Simulation summary

DFT-r2SCAN run on InBi (indium monobismuthide) (C2/m) (remark: doubtful) finished: energy per atom referenced to the P2/m-ordered phase with 50% unlike pairs = -36.52 meV atom⁻¹